Computed values

crystal & space group & system & theory & remark & result \\
\hline
scission of the Si-N bond of Si(NHSiH3)(OH)2-NHSiH3 (a Si3N4 model cluster) by HF2⁻ in aqueous solution & - & microsolvated by 3 extra waters, 1 mol/L etchant, associative route & ωB97M-V/SMD//B3LYP-D4 & this method missed its lab check; ωB97M-V's Si-N barriers are far below those from measured etch rates & ΔG‡ at 25 °C (maximum rise in G from the reactants or any prior minimum) 54.4 kJ mol⁻¹; log10 of the pseudo-first-order Eyring rate constant per bond in s⁻¹ at 25 °C and 1 mol/L etchant 3.3; log10 of the bimolecular Eyring rate constant per bond (L mol⁻¹ s⁻¹, 25 °C, dilute limit) 3.3 \\
perovskite SrTiO3 with 1 W substituting for Ti and 1 Sr vacancy per 4 formula units & - & most favorable arrangement found, cell and ions relaxed, space group P1, referred to pseudo-cubic axes a ≤ b ≤ c & r²SCAN+rVV10 & not checked against measurements & unit-cell dimension a 3.854 angstrom; lattice parameter b 3.873 angstrom; c-axis lattice constant 3.934 angstrom; volume per formula unit 58.73 Å3; mean bridging-anion bond angle between neighbouring octahedra 169.6 deg; greatest deviation of any interaxial angle from 90° 0.2 deg \\
wurtzite AlN with Zn on 16.7% of the cation sites and Zr on 16.7% of the cation sites & - & (0001) film at 0% biaxial strain, one quasi-random Al32Zn8Zr8N48 cell, single domain & r²SCAN+rVV10 & - & clamped-ion piezoelectric constant e33 -0.62 C/m²; piezoelectric tensor component e33, internal-displacement contribution 2.71 C/m²; clamped-ion elastic constant C33 408 GPa \\
non-crystalline InGaZnO4 formed by cooling at 270 kelvin per picosecond & - & O atom (of a hydroxyl; neighbours Ga at 2.02 Å (which has 5 O), Zn at 2.07 Å (5 O), In at 2.23 Å (5 O); H at 0.974 Å; 0.97 Å from the defect) at interstitial H (charge +1; as a hydroxyl; nearest metals Zn at 2.6 Å, Ga at 2.7 Å, In at 2.7 Å, Zn at 2.7 Å and Zn at 2.8 Å) & LAK ΔSCF on r²SCAN geometries & a learned potential made the glass; without the cell's charged background, about 0.2 eV higher per unit of positive charge & ΔEB(O 1s) with respect to the pristine-film O average 1.77 eV \\
an O vacancy in amorphous In-Ga oxide (In:Ga = 1:5) & - & Fermi level at the conduction band minimum, against ½O2 & HISS & a learned potential made the glass; not checked against measurements & spread (σ) between samples of the formation energy at the lowest-energy site, charge state +2 0.18 eV; spread (σ) between samples of the formation energy at the lowest-energy site, charge state 0 0.27 eV \\
perovskite KTaO3 & - & (001) film at +2% biaxial strain, space group Amm2 & G0W0@PBEsol on r²SCAN+rVV10 geometries & not checked against measurements & calculated band gap 4.17 eV \\
amorphous In-Zn-O with In:Zn = 2:1 & - & O atom (bonded to 4 In; 3.25 Å from the defect) at interstitial H (charge -1; as a hydroxyl; nearest metals Zn at 2.3 Å, Zn at 2.5 Å, In at 2.7 Å, In at 2.9 Å and In at 2.9 Å) & HSE06 on r²SCAN geometries & such values missed their lab check; a learned potential made the glass; it may ionize in a larger cell; metals trap two of the electrons, and in HSE06 such forms are almost never as stable as charge +1; includes a lasting rearrangement of the glass; the sign means little, as η is near 1 & C_Q(¹⁷O) 1.30 MHz \\
c-indium oxide & - & Fe_In defect, charge +1, spin 2, on the In site with 6 O at a mean 2.19 Å, about C2 symmetry, nucleus: In with 6 O at 2.16 to 2.32 Å, 3.81 Å from the atom with the most spin, mean of 2 alike & PBEsol on HSE06 geometries & the isotropic part lacks core polarization & isotropic part of the ¹¹⁵In hyperfine interaction 7.06 MHz; ¹¹⁵In anisotropic HF coupling A_aniso (A∥ = A_iso + 2A_aniso) 0.72 MHz \\
amorphous SiO2 with a surface Si-CH3 density of 4.1 nm⁻² & - & Cl atom (bonded to Hf; Cl-Hf 2.40 Å; one of 2 alike) of intact adsorbed HfCl4, adsorbed at a surface density of 0.69 × 10¹⁴ per cm² & r²SCAN on r²SCAN+rVV10 geometries & one small patch, and a learned potential made the glass; at best metastable, as a reacted form is lower & ground-state partial charge on Cl from Bader analysis -0.65 e; Bader atomic charge q(Cl) in the core-hole final state, hole charge counted 0.07 e; adsorbate's uptake of Bader electrons in response to core ionisation (overstates the charge transfer) 0.09 \\
bare ruthenium(0001) & - & reaction Ru(chd)(CO)3 → C9H7O3Ru* + H* (by C-H scission; Ru(chd)(CO)3 = tricarbonyl(1,3-cyclohexadiene)ruthenium) at a full inhibitor layer of butanal (bound by butanal → C4H7O* + ½ H2; 3.8 per nm²), less one molecule per cell,, 1.57 nm² supercell & r²SCAN+rVV10 & an unconfirmed saddle; the inhibitors move aside, over an unknown barrier & Bader net atomic charge of the reacting Ru at the saddle point 0.12 e; Bader net atomic charge of the reacting C at the saddle point -0.23 e; Bader net atomic charge of the reacting H at the saddle point -0.02 e \\
amorphous In-Ga-Zn-O (In:Ga:Zn = 3:1:2) & - & O atom (bonded to 1 In, 1 Ga and 1 Zn; 2.95 Å from the defect) at interstitial H (charge +1; as a hydroxyl; nearest metals Ga at 2.7 Å, In at 2.8 Å, In at 2.8 Å, In at 2.8 Å and Zn at 2.9 Å) & HSE06 on r²SCAN geometries & such values missed their lab check; a learned potential made the glass; includes a lasting rearrangement of the glass & C_Q(¹⁷O) 5.33 MHz \\
reaction Ni(Me-amd)2(g) + H2(g) → Ni(s) + 2 HMe-amd(g) & - & HMe-amd: N,N'-dimethylacetamidine, Me-amd: N,N'-dimethylacetamidinate & optB88-vdW//rev-vdW-DF2 & this method missed its lab check, putting depositions too far uphill & reaction energy from total electronic energies -1.23 eV; reaction free energy at 200 °C with each gas at 1 bar -1.15 eV; reaction free energy at 300 °C with each gas at 1 bar -1.18 eV; reaction free energy at 400 °C with each gas at 1 bar -1.20 eV \\
polar o-Hf0.5Zr0.5O2 with 6.25% of the cations replaced by Ce & - & in-plane cell vectors of the polar phase's (001) plane scaled by +2% biaxial strain, own orientation of lowest energy, one special quasi-random Hf15Zr15Ce2O64 cell & r²SCAN+rVV10 & - & effective number of nearest neighbors of O 3.3; average bond distance of O to its bonded neighbors 2.154 angstrom \\
H/ZnO(10-10) (wurtzite, 11.9 H nm⁻² on the clean surface) & - & 1.34 nm² surface cell & r²SCAN+rVV10 & - & valence band maximum of the slab's upper half relative to vacuum -6.92 eV; E_LUMO − E_vac for the upper half of the slab -5.21 eV \\
bare monoclinic HfO2(001) & - & C atom (in C2H5S; bonded to 3 H and C) of reacted EtSH (split into C2H5S (on Hf) and H (on O)), coverage 0.95 per nm² & PBEsol ΔSCF on r²SCAN+rVV10 geometries & not checked against measurements; the surface is metastable, as it has a lower form; other products may be lower & C 1s binding energy shift relative to C bonded to 3 H and C in gas-phase ethanethiol -0.74 eV \\
one In atom on free-standing graphene with a six-atom hole (one ring) whose 6 rim atoms are replaced by N & - & - & rev-vdW-DF2 on r²SCAN+rVV10 geometries & the same calculation in r2SCAN+rVV10 missed its lab check & binding strength at the deepest site, measured from the isolated atom (positive if bound) 3.91 eV; transition-state energy for penetration relative to the free atom -3.61 eV; energy of the most strongly bound site measured from the adatom state on the pristine sheet -2.97 eV; energy difference between the penetration transition state and an adatom on the pristine sheet, positive if the transition state is higher -2.67 eV \\
reaction Ir(acac)3* + O* → Ir(acac)2* + CH3C(O)2CHC(CH3)O* on Ir(211) & - & acac: acetylacetonate & harmonic transition-state theory on optB88-vdW//rev-vdW-DF2 & the same calculation in rev-vdW-DF2 missed its lab check on barriers; the path may rise further; only an estimate, as no saddle converged; further bonds break past the saddle & log10(kf/s⁻¹) at 200 °C, per site at unit coverages -12.0; log10(kf/s⁻¹) at 300 °C, per site at unit coverages -7.7; log10(kf/s⁻¹) at 400 °C, per site at unit coverages -4.7; lg(k_rev/s⁻¹) at 300 °C, site-normalised, unit coverages -23.6 \\
Ba3Rh4Ge16 & I4/mmm, tetragonal & cell and coordinates from the r²SCAN meta-GGA & HSE06 + Boltzmann transport with a constant mean free path & the same calculation in r2SCAN missed its lab check & apparent Hall density at T = 295 K based on the magnitude of the average RH 3.03 ×10²² cm⁻³; Hall mobility μH at 295 K per nanometer of mean free path 0.977 cm2/V·s \\
the gas-phase reaction As(OH)2 → As(OH) + OH & - & - & ωB97M-V//PBE0-D3(BJ) & not checked against measurements & bond-breaking enthalpy at 298 K 346.4 kJ mol⁻¹; Gibbs free energy change of the reaction at 298 K and 1 bar 308 kJ mol⁻¹; Gibbs free energy change of the reaction at 500 K and 1 bar 281 kJ mol⁻¹; Gibbs free energy change of the reaction at 700 K and 1 bar 255 kJ mol⁻¹ \\
the transition state for diffusion of H into the Ru/Si-terminated CsCl-type RuSi(110) surface & - & 1.4 H atoms/nm², between its most stable site on the surface and that up to 2.15 Å deep & rev-vdW-DF2 & - & ν⊥(H) (lower of two modes perpendicular to the path, fixed host) 353 1/cm; frozen-host vibration frequency of the hydrogen atom for the harder of its two modes transverse to the path 996 1/cm \\
Si-terminated tetragonal MoSi2(112) surface with one Si atom at 0.5 Å depth replaced by P & - & - & rev-vdW-DF2 & - & vertical position of P above the clean surface's outermost atoms -0.52 angstrom; off-site relaxation distance of phosphorus 0.07 angstrom; distance from the phosphorus atom to its nearest silicon neighbor 2.46 angstrom; distance from the phosphorus atom to its nearest molybdenum neighbor 2.52 angstrom; P Bader charge -0.72 e; maximum atomic displacement d_max in the host 0.42 angstrom \\
zinc-blende SiGe & F-43m & Ga on Si's site next to a vacancy of Si, an ordered alloy, net spin 1 μB at charge 0 and 0 μB at charge -1 & DD-r²SCAN & the same atoms are lower as another defect; the spin is unsure; may be a broken-symmetry spin state; such values missed their lab check & Franck–Condon shift dFC in charge state 0, from the geometry of charge state -1 0.04 eV; HR factor, q = 0, starting at the q = -1 geometry 3.7; effective phonon frequency ħΩ for charge state 0 in the 0/-1 configuration coordinate diagram 11 meV; Franck–Condon shift dFC in charge state -1, from the geometry of charge state 0 0.11 eV; HR factor, q = -1, starting at the q = 0 geometry 8.1; effective phonon frequency ħΩ for charge state -1 in the 0/-1 configuration coordinate diagram 13 meV \\
surface reaction CH2CH_ads → CH2C_ads + H_ads on single-crystal Cu(111) & - & - & RPBE//rev-vdW-DF2 & - & activation barrier relative to the adsorbed reactant 1.01 eV \\
Cu2Al3 & P-3m1 & jump of one host Al atom into a neighboring Al vacancy, 2.94 Å jump with fractional vector 0.33, 0.67, 0.35, from the 1a Al site to the 2d Al site & RPBE + a wind-force scattering model & the same calculation in r2SCAN missed its lab check; the calculated sign isn't robust & electromigration wind-force coefficient K, Z*_wind × ρ, with j parallel to the jump vector (negative = force in the direction of electron flow) -35 μΩ cm \\